Calculated properties

the reaction Ru(C6H6)(tmm)* → Ru(tmm)* + C6H6* on Ru(0001) precovered with 10.1 H per nm², 1.59 nm² cell, tmm: trimethylenemethane / RPBE//rev-vdW-DF2 (remark: the search may have missed a lower arrangement of the layer; the clean surface's value is doubtful; DFT didn't follow the whole path) / ΔΔE_TS (covered − clean, each vs. gas phase): -0.02 eV
surface step NH3* + Cl* → NH2* + HCl* on an Ir(111) slab carrying 7.8 preadsorbed Cl atoms per nm², 1.03 nm² cell / rev-vdW-DF2 (remark: this method missed its lab check on clean surfaces' barriers; the barrier may be too high, as the path starts above the reactants' lowest state; the layer rearranges into a higher form than its reference, and a lower one may exist; the search may have missed a lower arrangement of the layer; it binds differently on the clean surface) / ΔΔE_TS (covered − clean, each vs. gas phase): 0.51 eV